Calculations on Sr3Pd3Ga8 (space group Immm) with r2SCAN meta-GGA yield a plasma energy of 3.53 eV, an RMS Fermi velocity of 6.18 ×10⁵ m/s, a ρ0 × λ of 25.5 ×10⁻¹⁶ Ω m², an ωp,min of 3.24 eV, a Drude plasma energy (maximum over directions) of 4.00 eV and a ρλ product along the best axis of 18.3 ×10⁻¹⁶ Ω m².

Calculations on YCo4Zn (space group F-43m) with r2SCAN meta-GGA yield a formation energy per atom of -0.07 eV atom⁻¹.

Calculations on RbPbInCl4 (space group I4mm) with r²SCAN+rVV10 shifted to the HSE06 gap yield a direct absorption edge (α = 1 μm⁻¹) of 3.39 eV, a calculated absorption threshold measured from the band-gap energy of 0.01 eV, a direct absorption edge (α = 10 μm⁻¹) of 4.01 eV, a direct absorption coefficient at 589 nm of 0.00 per μm and a photovoltaic efficiency limit of a 0.5 μm film from direct optical transitions of 1.7 %.

With r²SCAN+U, we obtain for Ca₂CoO₆V (space group P2₁/m) a Co 3d PDOS per atom integrated over occupied states of 6.8, a centre of gravity of the occupied Co 3d states with respect to the top of the valence band of -4.79 eV, a V 3d PDOS per atom integrated over occupied states of 2.8, a centre of gravity of the occupied V 3d states with respect to the top of the valence band of -3.94 eV, an O 2p PDOS per atom integrated over occupied states of 5.1 and a centre of gravity of the occupied O 2p states with respect to the top of the valence band of -2.53 eV.